fluorinated monoclinic HfO2(-111), with 18.3 F per nm², surface Hf atom (bonded to 3 O and 4 F, and to S of the adsorbate; 2.1 Å below the adsorbate-free surface's top heavy atom) beside intact adsorbed BuSH, coverage 0.76 per nm²
functional: r2SCAN ΔSCF on r2SCAN+rVV10 geometries
remark: its lab check passed, but had no case like this; the surface is metastable, as it has a lower form; a bond of the surface opens; less sure for a transition metal in a compound
initial-state part of BE(Hf 4f7/2) − BE(substrate Hf 4f7/2): 0.76 eV